DFT results

At the DFT (r2SCAN) level, CuGa10La2 (I4/mmm) shows an optical dielectric constant (real part, 633 nm) of -5.2 and an imaginary relative permittivity (2nk) at 633 nm of 32. According to r2SCAN+rVV10, CuGe2Se4 (P-42m) has an optical dielectric constant (real part, 633 nm) of 6.2 and an imaginary relative permittivity (2nk) at 633 nm of 5.3. According to DFT (r2SCAN), Mg14GaSn (P4/mmm) has an optical dielectric constant (real part, 633 nm) of -29 and an imaginary relative permittivity (2nk) at 633 nm of 15. According to DFT (r2SCAN), Nb2W3Mo4 (P-3m1) has an optical dielectric constant (real part, 633 nm) of -2.1 and an imaginary relative permittivity (2nk) at 633 nm of 27. At the r2SCAN+rVV10 level, Bi2LaPd2 (P4/nmm) shows an optical dielectric constant (real part, 633 nm) of 1.7 and an imaginary relative permittivity (2nk) at 633 nm of 17. According to r2SCAN+rVV10, Y2PI2 (P-3m1) has an optical dielectric constant (real part, 633 nm) of 5.9 and an imaginary relative permittivity (2nk) at 633 nm of 0.45. At the r2SCAN+rVV10 level, La6As3P2O (C2/m) shows an optical dielectric constant (real part, 633 nm) of 7.9 and an imaginary relative permittivity (2nk) at 633 nm of 7.8. At the DFT (r2SCAN) level, CuNi4 (Immm) shows an optical dielectric constant (real part, 633 nm) of -13 and an imaginary relative permittivity (2nk) at 633 nm of 20. At the DFT (r2SCAN) level, Mg3Hf5 (Pmm2) shows an optical dielectric constant (real part, 633 nm) of -5.2 and an imaginary relative permittivity (2nk) at 633 nm of 25. At the DFT (r2SCAN) level, CN2Ti6 (P4_2/mnm) shows an optical dielectric constant (real part, 633 nm) of 4.5 and an imaginary relative permittivity (2nk) at 633 nm of 17. According to DFT (r2SCAN), CaY2Zn4Si4 (Immm) has an optical dielectric constant (real part, 633 nm) of 6.6 and an imaginary relative permittivity (2nk) at 633 nm of 19. At the DFT (r2SCAN) level, Rh3Si (Pnma) shows an optical dielectric constant (real part, 633 nm) of -4.8 and an imaginary relative permittivity (2nk) at 633 nm of 30. According to DFT (r2SCAN), Au3Ba2Sn4Zn (P-4m2) has an optical dielectric constant (real part, 633 nm) of -1.9 and an imaginary relative permittivity (2nk) at 633 nm of 15. According to DFT (r2SCAN), CaMg7Al5 (Imm2) has an optical dielectric constant (real part, 633 nm) of -27 and an imaginary relative permittivity (2nk) at 633 nm of 22. At the DFT (r2SCAN) level, Pd6Ga2As (P-62m) shows an optical dielectric constant (real part, 633 nm) of 3.9 and an imaginary relative permittivity (2nk) at 633 nm of 29. According to DFT (r2SCAN), AlAsNi6 (P4/mmm) has an optical dielectric constant (real part, 633 nm) of -12 and an imaginary relative permittivity (2nk) at 633 nm of 28. According to DFT (r2SCAN), CuGe2Ni9 (P4/mmm) has an optical dielectric constant (real part, 633 nm) of -12 and an imaginary relative permittivity (2nk) at 633 nm of 24. According to DFT (r2SCAN), Ca2NiPtSn4 (Amm2) has an optical dielectric constant (real part, 633 nm) of 1.5 and an imaginary relative permittivity (2nk) at 633 nm of 20. According to DFT (r2SCAN), La2MgPd4Sb3 (P-4m2) has an optical dielectric constant (real part, 633 nm) of 3.5 and an imaginary relative permittivity (2nk) at 633 nm of 13. According to DFT (r2SCAN), Nb3S6Sn (P6_3/mcm) has an optical dielectric constant (real part, 633 nm) of 15 and an imaginary relative permittivity (2nk) at 633 nm of 8.3. At the DFT (r2SCAN) level, ScY3Zn2 (Pmc2_1) shows an optical dielectric constant (real part, 633 nm) of -2.2 and an imaginary relative permittivity (2nk) at 633 nm of 17. At the DFT (r2SCAN) level, Bi6O12V (R-3) shows an optical dielectric constant (real part, 633 nm) of 11 and an imaginary relative permittivity (2nk) at 633 nm of 5.4. According to DFT (r2SCAN), MgNZr3 (Pmmm) has an optical dielectric constant (real part, 633 nm) of -2.5 and an imaginary relative permittivity (2nk) at 633 nm of 23. At the DFT (r2SCAN) level, PdAu8Al2 (C2/m) shows an optical dielectric constant (real part, 633 nm) of -12 and an imaginary relative permittivity (2nk) at 633 nm of 12. At the DFT (r2SCAN) level, NiCu4Ga (C2/m) shows an optical dielectric constant (real part, 633 nm) of -12 and an imaginary relative permittivity (2nk) at 633 nm of 17. According to DFT (r2SCAN), In3La (Pm-3m) has an optical dielectric constant (real part, 633 nm) of -20 and an imaginary relative permittivity (2nk) at 633 nm of 24. At the DFT (r2SCAN) level, Ir5MgSc6 (Immm) shows an optical dielectric constant (real part, 633 nm) of -5.6 and an imaginary relative permittivity (2nk) at 633 nm of 11. According to DFT (r2SCAN), BBaGaIr2 (I4mm) has an optical dielectric constant (real part, 633 nm) of 5.6 and an imaginary relative permittivity (2nk) at 633 nm of 13. According to r2SCAN+rVV10, α-gold monoselenide has an optical dielectric constant (real part, 633 nm) of 2.8 and an imaginary relative permittivity (2nk) at 633 nm of 11. At the DFT (r2SCAN) level, InSc2 (P-62m) shows an optical dielectric constant (real part, 633 nm) of -2.1 and an imaginary relative permittivity (2nk) at 633 nm of 15. At the DFT (r2SCAN) level, CaZn2Al (Cmcm) shows an optical dielectric constant (real part, 633 nm) of -11 and an imaginary relative permittivity (2nk) at 633 nm of 24. At the DFT (r2SCAN) level, Au4LaZn2 (I4/mmm) shows an optical dielectric constant (real part, 633 nm) of -7.3 and an imaginary relative permittivity (2nk) at 633 nm of 21.